Calculated properties

* unsupported 6-cation-layer ZrO2 (001) slab cleaved from the monoclinic P21/c phase, 2×1 cell, bare, doped with 1 Ce for Zr per 54 Å² cell, dopants in the outermost cation layer: one-shot HSE06 on r2SCAN+rVV10 orbitals and geometries (remark: not checked against measurements; the k-mesh can miss a band edge) ionization energy (IE) on the side nearer the dopant atoms 8.33 eV, ionization energy I of the face farther from the dopants 8.86 eV, EA (surface nearest the dopants) 3.52 eV, EA (far face) 4.05 eV, calculated energy band gap (counting any surface states) 4.8 eV
* α-Al2O3 (space group R-3c), Al-site Ge complexed with Al-site La (GeAl–LaAl), in its lowest form at each charge: DD-r2SCAN (remark: the supercell may bias an open shell's anisotropy; not checked against measurements) minimum principal component of the elastic dipole tensor, charge state +2, Fermi level at the valence band maximum (positive for expansion) 30.3 eV, intermediate principal value of the force dipole tensor (elastic dipole, positive for dilation of the crystal) in the +2 charge state, EF at the valence band top 35.3 eV, P1 in the +2 charge state for EF = Ev (elastic dipole principal values ordered P1 ≥ P2 ≥ P3, positive for dilatation of the crystal) 39.1 eV
* H3PO4-facilitated splitting of the Si–N linkage of SiF3-NHSi(NH2)3 (a molecular model of silicon nitride) by water in aqueous media, 3 further explicit waters, etchant at 1 mol/L, associative path: PBE0-D3(BJ)/SMD//B3LYP-D4 (remark: this method missed its lab check; ωB97M-V's Si-N barriers are far below those from measured etch rates) largest free energy barrier at 25 °C measured from the reactants or any preceding minimum 20.2 kJ mol⁻¹, log10(k_Eyring/s⁻¹) per bond at 25 °C with 1 mol/L etchant 9.3
* α-quartz SiO2 (space group P3221), vacancy of Si next to interstitial H, net spin 1 μB at charge -2 and 0 μB at charge -3, in a metastable form at charge -3: r2SCAN (remark: one charge is never the lowest (negative U); an unsure charge correction; this method missed its lab check) transition level ε(2−/3−) measured from the VBM 4.53 eV, transition level ε(2−/3−) measured down from the CBM 2.07 eV
* low-density amorphous InGaZnO4 (5.53 g/cm³), In atom (bonded to 6 O; 3.60 Å from the defect) at an O vacancy holding two H (charge 0; as two H on metals; the missing O was bonded to 3 In and 1 Ga; nearest metals Ga at 1.9 Å, In at 2.3 Å, In at 2.4 Å, In at 2.8 Å and Zn at 3.3 Å): r2SCAN (remark: not checked against measurements; a learned potential made the glass; includes a lasting rearrangement of the glass; with the core hole its sign may differ) initial-state contribution to the In 1s binding energy shift from the average over In atoms in the defect-free film -0.02 eV, initial-state In 1s core-level shift (CLS) from the same atom's binding energy in the pristine structure 0.09 eV
* Si dangling bond (backed by two O and one Si) with added S near the interface of SiO2 on Si(110), 1.4 Å into the amorphous SiO2 from interface 1: r2SCAN (remark: one site in one model; one charge is only metastable; a lower structure may be missing; the passivant also bonds to other atoms; the same calculation in HSE06 missed its lab check) +1/-1 trap level above the silicon valence band edge -0.12 eV, 0/-1 trap level above the silicon valence band edge -0.29 eV
* cluster of 3 rhenium atoms on hydroxylated monoclinic HfO2(-111) with 2.3 terminal OH per nm² and 2.3 bridging OH per nm², lowest form found, including any reaction with the surface: r2SCAN+rVV10 (remark: this method missed its lab check; may include a change of the surface itself; it reacts with the surface, and a lower structure may well be missing) cluster binding energy per atom vs. separated adatoms on the surface (positive = bound) 2.57 eV
* reaction Ti(Cp)* → Ti(cyclo[CCHCHCHCH])* + H* on Si/Ti-terminated Ti5Si3(0001): rev-vdW-DF2 (remark: this method missed its lab check) energy barrier for the surface reaction from the adsorbed initial state 0.77 eV
* otherwise clean Ge(001)-2×1, reaction GeCl3* → GeCl2* + Cl* (decomposition of an adsorbed fragment; the group's Cl moves to a surface Ge atom that is two bonds from its site, and its Ge atom bonds to a surface Ge atom that is two bonds from its site) at the two atoms of one dimer (Ge-GeCl3 and Ge-Cl), 2.56 nm² cell: r2SCAN+rVV10 (remark: this method missed its lab check on barriers; a higher saddle may lie on the way; a state with two lone dangling bonds may have a lower, spin-polarized form; other bonds change too) activation energy barrier (Ea) 0.89 eV, ΔE‡_rev 1.02 eV
* unmodified silver (111), ordered monolayer of the phosphonic acid C8H19O3P (R-PO(OH)2 → RPO3* + H2, R = octyl), 4.63 molecules per nm², 1 per cell: optB88-vdW on rev-vdW-DF2 geometries (remark: not checked against measurements) reaction energy per molecule relative to the uncoated surface and gas-phase molecules (negative = favorable) -0.63 eV
* bixbyite In2O3, F interstitial (F_i), net spin 1 μB at charge 0 and 0 μB at charge -1: HISS (remark: such values missed their lab check) vertical emission energy for recombination of a conduction band electron with the defect in charge state 0 0.23 eV
* h-BN, B-on-N antisite complexed with the H interstitial (B_N–H_i), at the measured lattice, charge -1: r2SCAN Bader atomic charge at a single B site (distance to defect centre: 0.6 Å) 1.08 e, Bader atomic charge at a single B site (distance to defect centre: 1.4 Å) 1.22 e, average Bader charge of 2 B atoms 1.9 Å from the defect center 0.97 e, average Bader charge of 2 N atoms 2.4 Å from the defect center -2.22 e, Bader atomic charge at a single B site (distance to defect centre: 2.6 Å) 2.22 e, average Bader charge of 3 N atoms 2.8 Å from the defect center -2.23 e
* wurtzite BeO (space group P63mc), Re on Be's site: HSE06 (remark: a further charge may be stable) lower limit of the stable charge states -5 e
* gas-phase protolysis MgCp2 + HCOOH → Mg(HCOO)Cp + CpH: ωB97M-V//ωB97X-D3(BJ) enthalpy change of the reaction at 298 K -64.3 kJ mol⁻¹, Gibbs free energy of reaction at 100 °C and 1 bar -74.9 kJ mol⁻¹, Gibbs free energy of reaction at 200 °C and 1 bar -77.7 kJ mol⁻¹, Gibbs free energy of reaction at 300 °C and 1 bar -80.4 kJ mol⁻¹, Gibbs free energy of reaction at 400 °C and 1 bar -83.1 kJ mol⁻¹
* a free-standing (111) film of 6 cation layers cut from cubic (fluorite, Fm-3m) CeO2, 1×2 cell, bare, doped with 2 Gd for Ce and 1 O vacancy per 102 Å² cell, dopants in the outermost cation layer: r2SCAN+rVV10 (remark: not checked against measurements; the k-mesh can miss a band edge; 4f levels left out) ionization energy (IE) on the side nearer the dopant atoms 6.22 eV, ionization energy I of the face farther from the dopants 6.53 eV, EA (surface nearest the dopants) 4.18 eV, EA (far face) 4.49 eV, calculated energy band gap (counting any surface states) 2.0 eV
* gaseous NiF(dmap), name: (1-dimethylamino-2-propoxo)fluoronickel: G0W0@ωB97X-D3(BJ)//ωB97X-D3(BJ) (remark: not checked against measurements) binding energy of the occupied level numbered 37 from the HOMO, degenerate sets counted once 17.4 eV, binding energy of the occupied level numbered 38 from the HOMO, degenerate sets counted once 19.3 eV, binding energy of the occupied level numbered 39 from the HOMO, degenerate sets counted once 20.8 eV, binding energy of the occupied level numbered 40 from the HOMO, degenerate sets counted once 23.1 eV, binding energy of the occupied level numbered 41 from the HOMO, degenerate sets counted once 23.9 eV, binding energy of the occupied level numbered 42 from the HOMO, degenerate sets counted once 24.5 eV
* monoclinic ZrO2 (space group P21/c), Al on Zr's site next to C on O's site, charge +2, spin 1/2, on the O site with 3 Zr at a mean 2.09 Å, about C1 symmetry, nucleus: O with 1 C at 1.38 Å and 2 Zr at 2.13 to 2.19 Å, 1.38 Å from the atom with the most spin: DD-PBE0 on HSE06 geometries isotropic ¹⁷O HFCC -5.38 MHz, anisotropic part b of the ¹⁷O hyperfine interaction (A∥ = a_iso + 2b) -10.8 MHz, ¹⁷O nuclear quadrupole coupling e²Qq/h -6.74 MHz, net spin within the atom's Voronoi cell 0.069 electrons
* beta-Si3N4 (space group P6_3/m), Si-site C complexed with Si-site Ti (CSi–TiSi), net spin 0 μB at charge -2 and 1 μB at charge -3, in a metastable form at charge -3: r2SCAN (remark: the spin is unsure; such energies were too low in their lab check) E_abs for electron photoemission to the conduction band from q = -3 (vertical) 1.14 eV, photon energy of vertical emission on hole capture at charge -3, if radiative 3.85 eV
* ZnF2(110) with an extra ZnF2 formula unit, reaction Zn* + 2 F* + Si(CH3)3(OCH3)(g) → ZnF(OCH3)(g) + SiF(CH3)3(g) at the added Zn atom (originally bonded to 5 F), 1.65 nm² cell: r2SCAN+rVV10 (remark: this method missed its lab check on which materials etch) overall reaction energy per atom removed 2.38 eV
* Si-O bond of Si(OH)3-OC2H5 (model cluster of deposited SiO2) cleaved in water by H3PO4, 3 further explicit waters, etchant at 1 mol/L, associative path: ωB97M-V/SMD//B3LYP-D4 (remark: this method missed its lab check) complexation free energy at 25 °C (reactant complex minus separated reactants) 9.4 kJ mol⁻¹, ΔG‡(TS1) vs. separated reactants (Si–O formation + H transfer, 25 °C) 63.7 kJ mol⁻¹, Gibbs energy of the addition intermediate at 25 °C measured from the isolated reactants 49.9 kJ mol⁻¹, ΔG‡(TS2) with respect to the separated reactants for Si–O bond scission at 25 °C 60.4 kJ mol⁻¹, relative Gibbs energy of the post-reaction complex (25 °C, separated reactants as zero) 10.5 kJ mol⁻¹
* β-Ga2O3, Ga-site Ca complexed with O-site Cl (CaGa–ClO), charge 0, on the Ga site with 6 O at 1.94 to 2.07 Å and the O site with 3 Ga at 1.84 to 1.94 Å: r2SCAN (remark: such values missed their lab check) defect-induced change in the 1s binding energy of one oxygen atom 3.4 Å from the center of the defect (initial-state model, relative to the perfect crystal) -0.54 eV, oxygen 1s initial-state core-level shift (CLS) in binding energy with respect to the pristine crystal, for the one atom with the lower value among 2 inequivalent types 3.8 Å from the center of the defect 0.08 eV, initial-state ΔEB(O 1s) w.r.t. perfect crystal (one atom at r = 3.8 Å from defect center, higher-valued of 2 site types at this r) 0.31 eV, oxygen 1s initial-state core-level shift (CLS) in binding energy with respect to the pristine crystal, for the one atom with the lower value among 2 inequivalent types 3.9 Å from the center of the defect -0.12 eV, initial-state ΔEB(O 1s) w.r.t. perfect crystal (one atom at r = 3.9 Å from defect center, higher-valued of 2 site types at this r) 0.23 eV
* GaAs (space group F-43m), manganese on a gallium site at an antiphase domain boundary lying on (110), after sliding sideways from the ideal structure, charge -1, relative to its site in the bulk: PBEsol on rescaled r2SCAN geometries (VASP) (remark: not checked against measurements; the reference site may not be converged) site energy at 0.9 Å from the fault center with 1 Ga and 3 As neighbors 0.366 eV, site energy at 3.0 Å from the fault center with 4 As neighbors -0.084 eV
* 4-cation-layer (0001) free-standing slab of La2O3 in the hexagonal P-3m1 phase, indexed on a 3.9 × 3.9 × 6.1 Å cell, 2×2 cell, with 3 × (O replaced by 2 F) on each face per 53 Å² cell: one-shot HSE06 on r2SCAN+rVV10 orbitals and geometries (remark: not checked against measurements; the film left that phase as it relaxed, and what it became depends on the search; the phase may yet survive in DFT; the k-mesh can miss a band edge) ionisation energy (mean of both faces) 6.77 eV, average electron affinity (EA) of the top and bottom surfaces 0.82 eV, calculated energy band gap (counting any surface states) 6.0 eV
* MoSi2 (space group I4/mmm), decohesion at a (001) layer of vanadium atoms substituting for molybdenum, C11b structure, 2.44 V per nm² or 1 per 4 primitive cells of the plane, neutral cell, cut between atomic planes 1.33 Å apart, with Si outermost on both sides: r2SCAN+rVV10 on r2SCAN geometries (remark: not checked against measurements) W_sep(with V) − W_sep(pure) per V atom for rigid cleavage -0.17 eV, critical stress σc for rigid cleavage, estimated at the r²SCAN peak-stress opening 35.5 GPa, relative change in maximum cleavage stress with respect to the pristine crystal, estimated at the separation where the r²SCAN traction peaks -2.4 %
* zinc-blende AlP (space group F-43m), Al-site Cu (CuAl), with the pure elements as reservoirs: r2SCAN with HSE06 band edges + a polaron self-interaction correction (remark: not checked against measurements) E_form (EF at midgap) 2.78 eV, equilibrium charge state for a mid-gap Fermi level -1 e
* RuCl2(ads) → RuCl(ads) + Cl(ads) over Si-precovered (14.4 per nm²) Ru/Si-terminated RuSi(110) of the CsCl type, 0.97 nm² cell: RPBE//rev-vdW-DF2 (remark: the saddle has no imaginary mode on a rigid slab; a lower path, on which other bonds change too, may exist) transition-state destabilization relative to the clean surface, both energies referenced to the gas (positive = less stable) -1.54 eV
* Ti2AlN (space group P6_3/mmc), Ti-site Cd (CdTi): RPBE on r2SCAN geometries (remark: not checked against measurements) Cd impurity formation energy, referenced to bulk Cd and bulk Ti 3.44 eV
* amorphous In-Zn oxide (In:Zn = 2:1), In atom (bonded to 6 O; 4.00 Å from the defect) at an O vacancy (charge +2; the missing O was bonded to 3 In and 1 Zn; nearest metals Zn at 2.0 Å, In at 2.4 Å, In at 2.5 Å, In at 2.6 Å and In at 3.3 Å): LAK on r2SCAN geometries (remark: such values missed their lab check, which had only other elements; a learned potential made the glass; the sign means little, as η is near 1) QCC C_Q for In-115 -253 MHz
* GaN (P63mc) with Pb on 2.78% of the Ga sites (1.2×10²¹ cm⁻³), periodic array of neutral dopants, at the undoped r2SCAN lattice, no spin-orbit coupling: r2SCAN (remark: not checked against measurements; its carriers are neither clearly free nor bound) calculated mean height above the valence band edge of the majority-spin impurity band in the forbidden gap 2.05 eV, calculated E_min − E_VBM for the majority-spin impurity band in the gap 1.62 eV, calculated upper edge of the majority-spin impurity band in the gap, measured from the valence band maximum 2.13 eV, electron filling of the in-gap majority-spin dopant band 97 %, Pb contribution to the majority-spin impurity band in the band gap 31 %, combined contribution of the sites adjacent to the Pb dopant to the spin-majority defect band in the gap 52 %
* amorphous In-Ga-Zn oxide (In:Ga:Zn = 1:4:1), Ga atom (bonded to 5 O; 3.79 Å from the defect) at an O vacancy (charge 0; the missing O was bonded to 3 In and 1 Ga; nearest metals Ga at 1.6 Å, In at 1.8 Å, In at 2.6 Å, In at 2.7 Å and Ga at 3.2 Å): r2SCAN (remark: not checked against measurements; a learned potential made the glass; with the core hole its sign may differ) initial-state contribution to the Ga 1s binding energy shift from the average over Ga atoms in the defect-free film 0.19 eV, initial-state Ga 1s core-level shift (CLS) from the same atom's binding energy in the pristine structure 0.10 eV
* reaction Pt(CH3)2(Cp)* → Pt(CH3)2* + (Cp)* on Si-terminated PtSi(011) (axes b < a < c): harmonic transition-state theory on optB88-vdW//rev-vdW-DF2 (remark: the same calculation in rev-vdW-DF2 missed its lab check on barriers; a pose with a barely broken bond is lower; the barrier may be too low, as DFT didn't follow the whole path) lg(k_rev/s⁻¹) at 300 °C, site-normalised, unit coverages 5.0
* the gas-phase ligand exchange Ir(Me-amd)(CO)2 + Al(CH3)3 → Ir(CH3)(CO)2 + Al(Me-amd)(CH3)2, Me-amd: N,N'-dimethylacetamidinate: PBE0-D3(BJ) on a saddle from the learned potential OrbMol-v2 (remark: not checked against measurements; DFT didn't confirm this saddle) Eel(TS) − Eel(separated reactants) for singlet step 2 of 2 -140.9 kJ mol⁻¹